First-principles data

HISS run on Cu4AuHf (F-43m, no. 216) finished: electronic density of states near the Fermi level (within about 0.4 eV) = 0.325 states/eV per atom
r2SCAN run on CuInCrS4 (Imma) finished: electronic density of states near the Fermi level (within about 0.4 eV) = 0.512 states/eV per atom, spin polarization around the Fermi energy = 47.65 %, largest atomic spin magnetic moment = 2.826 Bohr magnetons
rev-vdW-DF2 run on Ni4PtMn (P2/m, no. 10) finished: electronic density of states near the Fermi level (within about 0.4 eV) = 1.258 states/eV per atom, spin polarization around the Fermi energy = -23.85 %, largest atomic spin magnetic moment = 3.315 Bohr magnetons
r2SCAN+SOC run on L12 TaCo3 (Pm-3m) finished: electronic density of states near the Fermi level (within about 0.4 eV) = 0.835 states/eV per atom
optB88-vdW run on Ta2Nb3V2C7 (R3m, no. 160), N_{C} (site 5 of 7), doped with 14.3% nitrogen finished: electronic density of states near the Fermi level (within about 0.4 eV) = 0.476 states/eV per atom
r2SCAN run on Pd4Fe10CrV (Cmmm, no. 65) (remark: doubtful) finished: electronic density of states near the Fermi level (within about 0.4 eV) = 0.779 states/eV per atom, spin polarization around the Fermi energy = -38.18 %, largest atomic spin magnetic moment = 3.068 Bohr magnetons
r2SCAN+SOC run on SnRh3 (Pm-3m, no. 221), In_{Sn}, 1 of 8 replaced finished: electronic density of states near the Fermi level (within about 0.4 eV) = 0.986 states/eV per atom
SCAN run on Pd5RuGeSi2 (Amm2, no. 38), neutral Ge_{Pd} (site 3 of 3), 36-atom simulation cell finished: electronic density of states near the Fermi level (within about 0.4 eV) = 0.339 states/eV per atom
r2SCAN+rVV10 run on Ag2RuS2F4 (C2/m, no. 12) finished: electronic density of states near the Fermi level (within about 0.4 eV) = 0.257 states/eV per atom, spin polarization around the Fermi energy = -32.29 %, largest atomic spin magnetic moment = 1.253 Bohr magnetons
PBEsol run on CoTi2 (Fd-3m, no. 227), Sc_{Ti} (6-fold site), 1 of 16 replaced finished: electronic density of states near the Fermi level (within about 0.4 eV) = 1.179 states/eV per atom
OFR2 run on Ag3Pt (Pm-3m, no. 221), Zn_{Ag}, 1 of 24 replaced finished: electronic density of states near the Fermi level (within about 0.4 eV) = 0.291 states/eV per atom
r2SCAN+SOC run on V2Nb3C2N3 (P3m1, no. 156), Ta_{Nb} (site 1 of 3), 1 of 12 replaced finished: electronic density of states near the Fermi level (within about 0.4 eV) = 0.505 states/eV per atom